Simulation summary

PET-OMAD-S (machine-learned potential) predicts that Pb2GeSe3 (space group P-3m1) has a c44 of 44.99 GPa, a VRH Poisson's ratio of 0.291, a longitudinal wave velocity of the polycrystalline aggregate of 3.335 km/s, a transverse wave speed cT in a polycrystalline solid of 1.811 km/s and a ΘD (elastic) of 203.1 K.
PET-OMAD-S (machine-learned potential) predicts that Nb2Zr3N5 (space group R-3m) has a c44 of 186.7 GPa, a VRH Poisson's ratio of 0.289, a longitudinal wave velocity of the polycrystalline aggregate of 7.396 km/s, a transverse wave speed cT in a polycrystalline solid of 4.027 km/s and a ΘD (elastic) of 597.0 K.